Simulation summary

In6ZnSiN8 (Pm)
functional: PBE
remark: doubtful: the gap is so narrow that the bands may be crossed or inverted
calculated band-gap energy: 0.1 eV

PtCoGeSi (Pmm2)
functional: WC
DOS near EF (about ±0.2 eV): 0.587 states/eV per atom
average vF: 2.995 10⁵ m/s
maximum spin magnetic moment on a single atom: 0.263 Bohr magnetons

TaZr (R-3m)
functional: MACE-MPA-0 (machine-learned potential)
lowest zone-center optical phonon frequency (negative if imaginary): -37.81 cm^-1

Pt4GeSi3 (Pm)
functional: WC
V/N: 15 Å³ per atom

wurtzite GaN (P63mc), +2.4% uniaxial strain along [1-100]
functional: optB88-vdW
calculated minimum direct band gap: 1.531 eV
experimental value: unstrained GaN (P63mc): band gap = 3.4 eV (bulk)

AlScO3 (Cm)
functional: rigid-ion Morse (force field)
remark: without LO-TO splitting
highest-frequency Γ mode without LO–TO splitting: 942 cm^-1

ZnMg2O3 (P-3m1), +2.4% biaxial strain in the (0001) plane
functional: LDA
remark: doubtful
harmonic average of the effective mass of holes over crystal directions: 1.103 m_0

CoO (P42/mmc)
functional: RPBE+U
calculated band-gap energy: 0.0 eV

Zr4Zn3SnO12 (Im-3)
functional: PBEsol
remark: doubtful
electron effective mass: 0.86 m_0

Bi5FeK6 (Pmmn)
functional: PBE
enthalpy of formation: -0.2 eV per atom

GaB7N8 (Imm2)
functional: LDA
electron effective mass: 0.57 m_0

TlLa3 (Pm-3m), -2.4% biaxial strain in the (001) plane
functional: MS2
calculated band-gap energy: 0.0 eV
experimental value: unstrained TlLa3 (L1_2, AuCu3 type, Pm-3m): band gap = 0 eV (a metal, no gap)

CrB2 (P63/mmc), on the lattice of WB2
functional: PBEsol
⟨dNN⟩: 1.932 Å
average distance from the Cr site to its 10 nearest neighbors: 2.334 Å

NiAgSbCl (R3m)
functional: LDA
V/N: 19 Å³ per atom

ZrTiV2Co4Si4 (Pm), +2% biaxial strain in the (001) plane
functional: PBE
V/N: 13 Å³ per atom

MoSe2 (Pa-3), on the lattice of RuSe2
functional: SCAN
magnetic moment: 0.7 μ_B/atom